First-principles data

crystal  symmetry  case  functional  result
BaMg2AuSi (100) surface  I4mm  6.8 Å thick film  DFT-r2SCAN  average nearest-neighbour interatomic distance 2.783 Å; separation of the film's two opposite outermost atomic planes 4.535 Å; smallest interatomic separation 2.522 Å
Cs2SnBrCl3I2  Fmm2  -  DFT-HSE06  ΔH_mix relative to Cs2SnBr4I2 (I4/mmm) and Cs2SnCl4I2 (I4/mmm) 1.305 meV atom⁻¹